Crystal, System, Functional, Remark, Bader charge of the Hf atom [e], Σq_Bader over the ligands [e], Hf atom outward displacement [Å], Length of the shortest bond between Hf and a surface atom [Å], Number of surface bonds retained by the Hf atom
m-HfO2(-111) fluorinated to 18.3 F per nm², "top Hf atom (originally bonded to 6 F; already out on the surface, 6.3 Å from its lattice site) carrying 2 NH3, for a reconstructed variant of the surface, lateral cell area 1.31 nm²", r2SCAN+rVV10, "the surface has many rebuilt forms, and lower ones may exist; the surface is metastable, as it has a lower form", 2.81, 0.27, -0.29, 2.15, 3
(-111) surface of HfF4, "top Hf atom (originally bonded to 6 F) carrying 1 C2H5 (the surface has 1 F fewer), in-plane supercell area: 1.78 nm2", r2SCAN+rVV10, -, 2.75, -0.48, 0.02, 2.07, 4